{"formula": "fluorinated monoclinic ZrO2(001), with 7.5 bridging F per nm²", "case": "recoil ejection of O from the surface, O sitting 0.22 Å below the top atom, 2-fold coordinated to substrate Zr, one run after a 10.43 eV kick straight out along the normal, lateral cell area 1.07 nm², 0 K", "xc": "r2SCAN molecular dynamics", "perpendicular kinetic energy E_⊥ of O at 65.07 fs [eV]": 0.84}
{"formula": "clean MgO(100) surface", "case": "recoil ejection of O from the surface, kick 25° from the outward normal at a random open azimuth to the O atom, which has 5 O-Mg bonds to the surface and is outermost, 1.41 nm² cell at 0 K, one trajectory after a recoil of 13.17 eV", "xc": "r2SCAN molecular dynamics", "perpendicular kinetic energy E_⊥ of O at 5.06 fs [eV]": 10.01, "perpendicular kinetic energy E_⊥ of O at 9.69 fs [eV]": 8.59, "perpendicular kinetic energy E_⊥ of O at 14.81 fs [eV]": 6.77, "perpendicular kinetic energy E_⊥ of O at 20.61 fs [eV]": 5.11, "perpendicular kinetic energy E_⊥ of O at 27.19 fs [eV]": 3.88, "perpendicular kinetic energy E_⊥ of O at 35.82 fs [eV]": 2.90}
{"formula": "(101)-oriented α-cristobalite SiO2 with surface fluorine at an areal density of 4.9 × 10¹⁴ cm⁻²", "case": "recoil ejection of O from the surface, kick 25° from the outward normal at a random open azimuth to the O atom, which has 2 O-Si bonds to the surface and lies 1.42 Å below the highest atom, 1.63 nm² cell at 0 K, one trajectory after a recoil of 14.03 eV", "xc": "r2SCAN molecular dynamics", "perpendicular kinetic energy E_⊥ of O at 5.02 fs [eV]": 9.58, "perpendicular kinetic energy E_⊥ of O at 10.07 fs [eV]": 6.28, "perpendicular kinetic energy E_⊥ of O at 16.63 fs [eV]": 3.55, "perpendicular kinetic energy E_⊥ of O at 24.85 fs [eV]": 2.54, "perpendicular kinetic energy E_⊥ of O at 34.47 fs [eV]": 1.87, "perpendicular kinetic energy E_⊥ of O at 45.4 fs [eV]": 1.50}
{"formula": "bare amorphous InGaZnO4", "case": "recoil ejection of O from the surface, kick along the outward normal to the O atom, which has 1 O-In and 1 O-Ga bonds to the surface and is outermost, 1.16 nm² cell at 0 K, one trajectory after a recoil of 6.035 eV", "xc": "r2SCAN molecular dynamics", "remark": "a learned potential made the glass", "perpendicular kinetic energy E_⊥ of O at 6.61 fs [eV]": 4.39, "perpendicular kinetic energy E_⊥ of O at 15.31 fs [eV]": 1.80, "perpendicular kinetic energy E_⊥ of O at 27.83 fs [eV]": 1.06, "perpendicular kinetic energy E_⊥ of O at 44.16 fs [eV]": 0.61, "perpendicular kinetic energy E_⊥ of O at 62.16 fs [eV]": 0.43}
{"formula": "fluorinated monoclinic HfO2(001), with 7.6 bridging F per nm²", "case": "recoil ejection of O from the surface, O sitting 1.71 Å below the top atom, 3-fold coordinated to substrate Hf, one run after a 12.16 eV kick straight out along the normal, lateral cell area 1.06 nm², 0 K", "xc": "r2SCAN molecular dynamics", "perpendicular kinetic energy E_⊥ of O at 45.47 fs [eV]": 1.58, "perpendicular kinetic energy E_⊥ of O at 58.73 fs [eV]": 1.05, "perpendicular kinetic energy E_⊥ of O at 74.39 fs [eV]": 0.77}
{"formula": "bare α-Al2O3(0001)", "case": "recoil ejection of O from the surface, O sitting 0.14 Å below the top atom, 3-fold coordinated to substrate Al, one run after a 14.14 eV kick straight out along the normal, lateral cell area 1.37 nm², 0 K", "xc": "r2SCAN molecular dynamics", "perpendicular kinetic energy E_⊥ of O at 4.19 fs [eV]": 12.89, "perpendicular kinetic energy E_⊥ of O at 8.7 fs [eV]": 10.40, "perpendicular kinetic energy E_⊥ of O at 12.9 fs [eV]": 8.10, "perpendicular kinetic energy E_⊥ of O at 18.65 fs [eV]": 6.07, "perpendicular kinetic energy E_⊥ of O at 25.05 fs [eV]": 4.88, "perpendicular kinetic energy E_⊥ of O at 32 fs [eV]": 3.85}
{"formula": "initially bare TiN(100), then modified (N replaced by O: 5.6 per nm²)", "case": "recoil ejection of O from the surface, O sitting 0.16 Å below the top atom, 5-fold coordinated to substrate Ti, one run after a 9.549 eV kick straight out along the normal, lateral cell area 0.71 nm², 0 K", "xc": "r2SCAN molecular dynamics", "perpendicular kinetic energy E_⊥ of O at 5.07 fs [eV]": 9.06, "perpendicular kinetic energy E_⊥ of O at 10.37 fs [eV]": 7.82, "perpendicular kinetic energy E_⊥ of O at 15.19 fs [eV]": 6.33, "perpendicular kinetic energy E_⊥ of O at 21.84 fs [eV]": 4.36, "perpendicular kinetic energy E_⊥ of O at 29.98 fs [eV]": 2.88, "perpendicular kinetic energy E_⊥ of O at 38.12 fs [eV]": 2.11}